[a mean-field microkinetic model on optB88-vdW//rev-vdW-DF2 (worse than guessing on published processes)] thermal ALD of rhodium on Rh(211) with Rh(CH2CHCH2)(CO)2 as the precursor, followed by O2 and then H2, doses: 10 Pa for 2 s then 100 Pa for 10 s then 100 Pa for 10 s, with 5 s purges (remark: this model missed its lab check; every site acts as a step edge in the model; the precursor already loosens a ligand as it lands; the model has no sink for the precursor's carbon, so any that stays limits growth; saturation is unsure, as dense layers rebuild the surface; unlimited, CVD-like growth from an endless supply of gas, with solid C favoured): net Rh GPC at 400 °C = 33 atoms/nm²